Simulation summary

Crystal  Symmetry  Case  Theory  Remark  Total magnetic moment per atom [μB/atom]
Y2FeIrGa4  Amm2  (110) surface, 8.9 Å film  r2SCAN  not the ground state  0.31
(112̄0)-oriented La₂O₆VZn surface  R3̄  8.4 Å film  HSE12  -  0.10
(100)-oriented Fe₂MnNi surface  I4/mmm  5.2 Å film  BEEF-vdW  -  2.30
HfIn₂MnS₆Ti  C2  -  LAK  -  0.46